Computed values

A gallium vacancy neighboring a phosphorus vacancy in cubic GaP (charge +2, spin 1, about Cs symmetry, nucleus: P with 4 Ga at 2.36 to 2.37 Å, 3.87 Å from the atom with the most spin) was studied in r2SCAN on HSE06 geometries (remark: the isotropic part lacks core polarization), where its isotropic ³¹P hyperfine coupling constant equals 19.5 MHz and its ³¹P dipolar HFC A_dip (A∥ = A_iso + 2A_dip) equals 8.02 MHz.

A phosphorus-for-silicon substitution neighboring a carbon vacancy in 4H-SiC (4H polytype, charge 0, spin 1/2, on the quasi-cubic site of C and the quasi-cubic site of Si, about Cs symmetry, nucleus: P with 3 C at 1.85 to 1.86 Å, part of the defect, 3.13 Å from the atom with the most spin) was studied in HSE (remark: the isotropic part lacks core polarization), where its isotropic ³¹P hyperfine coupling constant equals -21.8 MHz and its ³¹P dipolar HFC A_dip (A∥ = A_iso + 2A_dip) equals -4.72 MHz.